Calculated properties

According to PET-MAD-S 1.6 (machine-learned potential), ScPt2In (space group P4/mmm) has an elastic constant C44 of 52.34 GPa and a Poisson's ratio (Hill average) of 0.388.

At the PET-MAD-S 1.6 (machine-learned potential) level, PdW8 (space group #139) shows an elastic constant C44 of 115.1 GPa, a Poisson's ratio (Hill average) of 0.308, a longitudinal speed of sound in a polycrystal of 4.659 km/s, a transverse speed of sound in a polycrystal of 2.453 km/s and an elastic Debye temperature of 324.8 K.

At the SevenNet-0 (machine-learned potential) level, NaK3Te2 (space group #115) shows an elastic constant C44 of 2.98 GPa, a Poisson's ratio (Hill average) of 0.367, a longitudinal speed of sound in a polycrystal of 2.792 km/s, a transverse speed of sound in a polycrystal of 1.282 km/s and an elastic Debye temperature of 122.3 K.

According to GGA-PBEsol, CdBaS2 (space group #166) has an elastic constant C44 of -0.93 GPa.

According to PET-OMat-S (machine-learned potential), In2K3I5 (space group #139) has an elastic constant C44 of 3.19 GPa, a Poisson's ratio (Hill average) of 0.283, a longitudinal speed of sound in a polycrystal of 2.271 km/s, a transverse speed of sound in a polycrystal of 1.250 km/s and an elastic Debye temperature of 116.4 K.

According to GGA-PBEsol, PdCrHf2 (space group #225) has an elastic constant C44 of 54.85 GPa, a Poisson's ratio (Hill average) of 0.341, a longitudinal speed of sound in a polycrystal of 4.388 km/s, a transverse speed of sound in a polycrystal of 2.158 km/s and an elastic Debye temperature of 282.7 K.

According to PET-OMat-S (machine-learned potential), CuNiSrSi (space group #187) has an elastic constant C44 of 14.96 GPa, a Poisson's ratio (Hill average) of 0.301, a longitudinal speed of sound in a polycrystal of 4.692 km/s, a transverse speed of sound in a polycrystal of 2.502 km/s and an elastic Debye temperature of 311.1 K.

At the MACE-MPA-0 (machine-learned potential) level, Cu2RhTa (space group #119) shows an elastic constant C44 of 90.28 GPa and a Poisson's ratio (Hill average) of 0.347.

At the PET-OMAD-S (machine-learned potential) level, NbAu3SeTe3 (space group #160) shows an elastic constant C44 of 19.58 GPa, a Poisson's ratio (Hill average) of 0.251, a longitudinal speed of sound in a polycrystal of 2.564 km/s, a transverse speed of sound in a polycrystal of 1.478 km/s and an elastic Debye temperature of 158.2 K.

At the PET-OMAD-S (machine-learned potential) level, Sc2InAlN4 (space group R3m) shows an elastic constant C44 of 109.0 GPa, a Poisson's ratio (Hill average) of 0.246, a longitudinal speed of sound in a polycrystal of 8.172 km/s, a transverse speed of sound in a polycrystal of 4.743 km/s and an elastic Debye temperature of 709.3 K.

According to GGA-PBEsol, SnIrMgLi (space group #216) has an elastic constant C44 of 81.56 GPa, a Drude plasma energy (mean over directions) of 6.533 eV, a resistivity times mean free path, ρλ (mean over directions) of 9.504 10⁻¹⁶ Ω m², a Poisson's ratio (Hill average) of 0.304, a longitudinal speed of sound in a polycrystal of 4.470 km/s and a transverse speed of sound in a polycrystal of 2.372 km/s.

According to MACE-MPA-0 (machine-learned potential), PdNi2Sn4 (space group R-3m) has an elastic constant C44 of 45.30 GPa, a Poisson's ratio (Hill average) of 0.317, a longitudinal speed of sound in a polycrystal of 4.043 km/s, a transverse speed of sound in a polycrystal of 2.094 km/s and an elastic Debye temperature of 257.7 K.

According to MACE-MPA-0 (machine-learned potential), In3Ga5P8 (space group #156) has an elastic constant C44 of 30.66 GPa, a Poisson's ratio (Hill average) of 0.291, a Vickers hardness (empirical estimate) of 5.240 GPa, a longitudinal speed of sound in a polycrystal of 5.282 km/s, a transverse speed of sound in a polycrystal of 2.867 km/s and an elastic Debye temperature of 334.3 K.

According to PET-MAD-S 1.6 (machine-learned potential), HfTiCu (space group I4mm) has an elastic constant C44 of 81.89 GPa, a Poisson's ratio (Hill average) of 0.299, a longitudinal speed of sound in a polycrystal of 4.361 km/s, a transverse speed of sound in a polycrystal of 2.334 km/s and an elastic Debye temperature of 302.7 K.

According to PET-OMAD-S (machine-learned potential), CdGa2O4 (space group P-42m) has an elastic constant C44 of 26.96 GPa and a Poisson's ratio (Hill average) of 0.391.

At the GGA-PBEsol level, Al4BAs3Sb2 (space group #160) shows an elastic constant C44 of 29.42 GPa, a Poisson's ratio (Hill average) of 0.293, a Vickers hardness (empirical estimate) of 4.775 GPa, a longitudinal speed of sound in a polycrystal of 5.099 km/s, a transverse speed of sound in a polycrystal of 2.759 km/s and an elastic Debye temperature of 320.2 K.